Simulation summary

SrMgAl4 in P6/mmm, +1% uniaxial strain along [11-20]
functional: rVV10
calculated energy band gap: 0.0 eV

wurtzite BeO in P63mc, +4.5% shear strain between [1-100] and [11-20]
functional: DFT-HSE06
calculated Eg^dir: 9.466 eV
lab value: unstrained BeO (P63mc): band gap = 10.4 eV